## α-Ga2O3 [R-3c], interstitial Cu, charge +1, no free-carrier scattering, averaged over directions
HSE06 (partly with r2SCAN force constants) + T-matrix and Boltzmann transport results
remark: the same calculation in r2SCAN missed its lab check on dopants that give free carriers; the defect's scattering is probably a little low; rough, as an atom is too loosely held to be harmonic
threshold defect concentration (lowering the lattice thermal conductivity at 300 K by 10%): 4.6e+19 cm⁻³
threshold defect concentration (lowering the lattice thermal conductivity at 300 K by 50%): 8.7e+20 cm⁻³

## w-aluminium nitride, Ru_Al, q = -2, S = 3/2, without phonon–carrier scattering, orientational average
HSE06 (partly with r2SCAN force constants) + T-matrix and Boltzmann transport results
remark: the same calculation in r2SCAN missed its lab check on dopants that give free carriers; the defect's scattering is probably a little low; leaves out scattering by the defect's spin or reorientation
threshold defect concentration (lowering the lattice thermal conductivity at 300 K by 10%): 2.2e+18 cm⁻³
threshold defect concentration (lowering the lattice thermal conductivity at 300 K by 50%): 3.8e+19 cm⁻³